Simulation summary

Q: What does r2SCAN meta-GGA give for a (010)-oriented DyNaO₆Ti₂ surface (Pmn2₁, #31)?
A: The surface energy is 1.05 J/m2.

Q: What does r²SCAN+rVV10 give for a (001)-oriented NbPdSeTa₆ surface (P4/nmm, #129)?
A: The surface energy is 0.27 J/m2.

Q: What does r2SCAN meta-GGA give for the (110) surface of NbAs (I41md)?
A: The surface energy is 1.98 J/m2.

Q: What does r2SCAN meta-GGA give for a (104̄)-oriented CoLaSi₃ surface (C2/m, #12) (NM calculation)?
A: The surface energy is 1.23 J/m2.

Task: estimate the r2SCAN meta-GGA result for the (001) surface of CuAl3PN5 (P21).
Answer: surface energy 1.96 J/m2

Task: estimate the r²SCAN+D4 result for a (001)-oriented BiH₂LiO₄ surface (P2₁/c, #14).
Answer: surface energy 0.83 J/m2

Task: estimate the r2SCAN meta-GGA result for a (102)-oriented chalcopyrite silver aluminium selenide surface.
Answer: surface energy 0.46 J/m2

Q: What does r2SCAN meta-GGA give for a (010)-oriented Al₅As₉Ga₃Ge₆Si surface (Cm, #8)?
A: The surface energy is 0.78 J/m2.